Task: estimate the r²SCAN result for the Σ5 (210)[001] symmetric tilt grain boundary in fcc Ir (pulled along its normal at 0 K with the lateral lattice held, 30-site bicrystal 3.9 Å across at its narrowest with boundaries 13 Å apart, 450 eV cutoff, strain counted from the clean bicrystal's length).
Answer: most-elongated Ir-Ir bond distance at a strain of 0% 2.41 Å